Within GFN1-xTB (tight binding), MoZrSe4 (space group P-6m2) (+1% (0001) biaxial strain) (remark: doubtful: it relaxed to a cell whose proportions differ from the given one's by over 8%) is found to have an energy relative to the unstrained cell of 2.031 meV/atom and a mean in-plane stress, positive in tension of 1.472 GPa.